Crystal; Space group; Functional; Result
CaCrO4(110) (I4_1/amd) grown on 4H SiC(10-10); -; r²SCAN+rVV10; "work per unit area to separate the interface into two free surfaces 1.93 J/m²; shortest interfacial contact distance 1.57 angstrom; interfacial dipole 0.0672 eV"
interface between Rh(001) and rock salt-structured LiF(110); -; r²SCAN+rVV10; film–substrate separation 2.36 angstrom
MgVSiO4; Imma, No. 74; r2SCAN; "largest atom-resolved magnetic moment 2.07 μ_B; μ_0M 0.00 T; lowest energy among non-FM spin configurations, referenced to FM -306 meV per magnetic atom"
P42/mnm ZnF2(100) on P2/c MgWO4(010); -; r²SCAN+rVV10 with HSE06 band edges; "valence band offset of ZnF2 with respect to MgWO4 -0.907 eV; conduction band offset of ZnF2 with respect to MgWO4 0.433 eV"
SrF2(111) (Fm-3m)/CaCrO4(100) (I4_1/amd) interface; -; r²SCAN+rVV10 with HSE06 band edges; "valence band offset of SrF2 with respect to CaCrO4 -1.18 eV; conduction band offset of SrF2 with respect to CaCrO4 4.33 eV"
AlP(100) (F-43m) grown on Sr2Sn(001) (Pnma); -; r²SCAN+rVV10; "work per unit area to separate the interface into two free surfaces 1.32 J/m²; shortest interfacial contact distance 2.56 angstrom; interfacial dipole 1.83 eV"
P-3m1 BaMg2As2(0001) on Fd-3m La2Hf2O7(110); -; r²SCAN+rVV10; "work per unit area to separate the interface into two free surfaces 0.881 J/m²; shortest interfacial contact distance 1.98 angstrom; interfacial dipole 0.781 eV"
Mn3Fe3Co2Ni4; P4/mmm, No. 123; r2SCAN; "largest atom-resolved magnetic moment 3.76 μ_B; μ_0M 2.25 T; modulus of the electron spin polarization P(E_F) 43 %; lowest energy among non-FM spin configurations, referenced to FM 26 meV per magnetic atom"